r²SCAN run on (0001) ScZr3In3 surface (P63/m), 12.2 Å slab finished: average nearest-neighbor distance = 3.016 Å, separation of the film's two opposite outermost atomic planes = 10.05 Å, shortest interatomic distance = 2.940 Å